Al5InGa2Sb2As6 (space group Pm, no. 6), under uniaxial strain of -1% in the [010] direction / PBEsol / CBM effective mass: 0.07 m_e
TlI-type stannous sulfide / r²SCAN+rVV10 / CBM effective mass: 0.20 m_e; vs experiment: SnS (orthorhombic, Pnma): electron mass 0.45 m_e (density-of-states)
zirconium(IV) oxide (space group Pca21, no. 29) / PBE (remark: doubtful) / CBM effective mass: 1.99 m_e
Pb3SnO4 (space group Pm, no. 6) / LDA (remark: doubtful: the k-points may have missed a band edge, or a crossing of bands) / CBM effective mass: 0.46 m_e
PbSbAsO6 (space group P312, no. 149) / PBE / CBM effective mass: 0.37 m_e
KScHf2O6 (space group Amm2, no. 38) / PBEsol (remark: doubtful) / CBM effective mass: 1.78 m_e
ordered Sc0.5In0.5N (space group R-3m, no. 166), under uniaxial strain of -1.5% in the [0001] direction / PBE / CBM effective mass: 0.44 m_e
MgSnSi2O7 (space group C2) / PBE / CBM effective mass: 0.45 m_e
Pb3S2Se (space group I4/mmm), +2.4% biaxial strain in the (001) plane, other dimensions held / PBEsol / CBM effective mass: 0.15 m_e
alpha-trisilicon tetranitride, (0001) plane strained biaxially by -0.5% / GFN1-xTB (tight binding) / CBM effective mass: 0.91 m_e; vs experiment: Si3N4 (amorphous): electron mass 0.5 m_e (film, approximate value)
InCu7O4 (space group P2/m, no. 10), (100) plane strained biaxially by +3% / PBE+U / CBM effective mass: 0.25 m_e
ordered W0.25Mo0.75O3 (space group Pm, no. 6), uniaxial [100] strain of +1.5%, laterally clamped / rVV10 / CBM effective mass: 1.13 m_e
Na2TaNbO6 (space group R3) / PBE (remark: doubtful: the k-points may have missed a band edge, or a crossing of bands) / CBM effective mass: 2.92 m_e
paraelectric lithium metaniobate (space group R-3c, no. 167) / PBEsol (remark: doubtful) / CBM effective mass: 0.57 m_e
ordered Mo0.5W0.5Te2 (space group P-6m2, no. 187) / LDA / CBM effective mass: 0.41 m_e
Pb2WMoO8 (space group I-4), +3% biaxial strain in the (100) plane, other dimensions held / PBE (remark: doubtful) / CBM effective mass: 1.19 m_e